At the hybrid DFT (HSE06) level, Al5Zn3 (R-3m, rhombohedral) (remark: doubtful) shows a density of states within about 0.2 eV of the Fermi level of 0.277 states/eV per atom.
At the DFT (PBEsol) level, Ga2Co2Ge (P-3m1, trigonal) shows a density of states within about 0.2 eV of the Fermi level of 0.652 states/eV per atom, a shear modulus (Hill average) of 79.83 GPa, a Young's modulus (Hill average) of 206.0 GPa, an elastic constant C11 of 269.2 GPa, an elastic constant C12 of 122.9 GPa and an elastic constant C13 of 95.58 GPa.
According to DFT (PBEsol), LaPt2Ge2 (I4/mmm) (on the lattice of LaFe2Ge2) has a density of states within about 0.2 eV of the Fermi level of 0.727 states/eV per atom.
According to hybrid DFT (HSE06), TiTaCu2 (P-6m2) has a density of states within about 0.2 eV of the Fermi level of 0.723 states/eV per atom.
At the hybrid DFT (HSE06) level, NiIrSi4 (R-3m, rhombohedral) shows a density of states within about 0.2 eV of the Fermi level of 0.156 states/eV per atom, a shear modulus (Hill average) of 47.97 GPa, a Young's modulus (Hill average) of 132.3 GPa, an elastic constant C11 of 247.2 GPa, an elastic constant C12 of 153.8 GPa and an elastic constant C13 of 136.8 GPa.
According to DFT (PBEsol), AlVTa (Imma, orthorhombic) has a density of states within about 0.2 eV of the Fermi level of 0.818 states/eV per atom, a shear modulus (Hill average) of 103.2 GPa, a Young's modulus (Hill average) of 260.8 GPa, a Drude plasma energy (mean over directions) of 3.838 eV, a resistivity times mean free path, ρλ (mean over directions) of 11.56 10⁻¹⁶ Ω m² and a Poisson's ratio (Hill average) of 0.264.
At the vdW-DF3-opt1 level, Ga2InNSb2 (Cm, monoclinic) shows a density of states within about 0.2 eV of the Fermi level of 0.159 states/eV per atom.
According to hybrid DFT (HSE06), ZnMoNb2 (P4/mmm, tetragonal) has a density of states within about 0.2 eV of the Fermi level of 0.321 states/eV per atom.